Compound & Space group & System & Functional & Remark & Result \\
\hline
Sr$_{2}$Bi$_{2}$O$_{2}$S$_{3}$ & C2/m & - & GGA-PBEsol & without LO-TO splitting & highest zone-center phonon 560 cm⁻¹ \\
RuPtGeSi & Pmc2$_{1}$ & - & GGA-PBEsol & - & volume 15 Å³ per atom \\
CsLaS2 & P63/mmc & - & GGA-PBEsol & - & volume 31 Å³ per atom \\
SnSTe & F$\bar{4}$3m & - & r²SCAN & - & density of states within about 0.4 eV of the Fermi level 0.268 states/eV per atom \\
Bi$_{4}$As$_{2}$Se$_{3}$ & P$\bar{3}$m1 & uniaxially strained by -1% along [1$\bar{1}$00] & rVV10 & - & volume 29 Å³ per atom \\
Ag$_{2}$ZnSiSTe$_{3}$ & Cm & - & PET-OMAD-S (machine-learned potential) & - & lowest optical phonon at the zone centre (negative if imaginary) 32.73 cm⁻¹ \\
Pb$_{2}$TiS$_{3}$Se$_{3}$ & P3m1 & - & optPBE-vdW & - & formation energy -0.4 eV per atom \\
InPbO3 & P-31m & - & r²SCAN & without LO-TO splitting & highest zone-center phonon 630 cm⁻¹ \\
Sr3SiO & Imma & - & rMGGAC & - & electron effective mass 0.18 electron masses \\
YCu$_{4}$Zn$_{2}$ & I4/mmm & +1.5% biaxial strain parallel to (001) & BLYP & - & density of states within about 0.2 eV of the Fermi level 0.458 states/eV per atom \\
Ga$_{3}$SbNAs$_{3}$ & Pmm2 & - & r2SCAN+SOC & - & density of states within about 0.2 eV of the Fermi level 0.396 states/eV per atom \\
Sc$_{2}$Se$_{3}$ & P$\bar{3}$m1 & - & DFT-LDA & - & electron effective mass 0.57 electron masses \\